DFT results

According to PET-OMat-S (machine-learned potential), Cd7Ag (space group Fm-3m) has a formation energy per atom of 0.0 eV per atom.

At the RPBE level, MgAgN (space group Pnma) shows a formation energy per atom of 0.0 eV per atom.

At the SevenNet-l3i5 (machine-learned potential) level, monoclinic sodium hydroxide (remark: doubtful) shows a formation energy per atom of -1.3 eV per atom. As measured, NaOH (Cmcm) has a formation enthalpy of -425.61 kJ/mol, or -1.4704 eV/atom (298.15 K).

At the BLYP level, tistarite (titanium sesquioxide) (remark: doubtful: it includes the strain energy of another functional's geometry) shows a formation energy per atom of -3.2 eV per atom. Experiment gives it a formation enthalpy of -3.1526 eV/atom (β, 298 K).

According to LDA, a sheet of BiNbS2Se2 (space group Pm) (1 layer) (remark: doubtful: it includes the strain energy of another functional's geometry) has a formation energy per atom of -0.5 eV per atom.

At the r2SCAN level, SnPtS2Se2 (space group C2/m) (remark: doubtful: it includes the strain energy of another functional's geometry) shows a formation energy per atom of -0.5 eV per atom.

According to PBE, Ge2BiSbTe5 (space group Cm) has a formation energy per atom of -0.1 eV per atom.

According to SevenNet-l3i5 (machine-learned potential), ordered Hf0.5Zr0.5O2 (space group P2_1) has a formation energy per atom of -3.5 eV per atom.

At the MACE-MPA-0 (machine-learned potential) level, TiGeO4 (space group I41md) shows a formation energy per atom of -2.5 eV per atom.

At the LDA level, YTh3N4 (space group Pm-3m) shows a formation energy per atom of -1.9 eV per atom.

At the PET-OMat-S (machine-learned potential) level, ordered Ga0.6Al0.4P0.4As0.6 (space group Imm2) shows a formation energy per atom of -0.4 eV per atom.

At the WC level, ScGaInAlO6 (space group Cm) (remark: doubtful: it includes the strain energy of another functional's geometry) shows a formation energy per atom of -2.5 eV per atom.

According to r2SCAN, Y3TaO7 (space group Cmcm) (remark: doubtful: it includes the strain energy of another functional's geometry) has a formation energy per atom of -3.8 eV per atom.

According to SevenNet-l3i5 (machine-learned potential), ordered Hg0.5Zn0.5Te (space group P3m1) has a formation energy per atom of -0.3 eV per atom.

According to r2SCAN, ordered Rb0.5K0.5Ba3 (space group P-6m2) has a formation energy per atom of 0.1 eV per atom.

At the PBEsol level, ordered ZnS0.5Se0.5 (space group R3m) shows a formation energy per atom of -0.7 eV per atom.